Calculated properties

Task: estimate the rev-vdW-DF2 result for the surface reaction between MoO₂I₂* and Si(CH₃)₃* giving MoO₂I* and SiI(CH₃)₃* on molybdenum (110).
Answer: Mo-I distance in the transition state (breaking bond) 3.39 Å, I-Si distance in the transition state (forming bond) 2.88 Å, magnitude of the transition state's imaginary frequency (rigid slab) 101 cm-1, net Bader charge on the adsorbate in the transition state -2.08 e and zero-point correction to the forward barrier 0.00 eV

Q: What does rev-vdW-DF2 give for *Mo(NH₂)(HI) → *Mo(NH₂) + *HI on β-Mo₂N(001) (Mo/N-terminated)?
A: The Mo-I distance in the transition state (breaking bond) is 3.38 Å, the magnitude of the transition state's imaginary frequency (rigid slab) is 41 cm-1, the net Bader charge on the adsorbate in the transition state is -0.29 e and the zero-point correction to the forward barrier is -0.02 eV.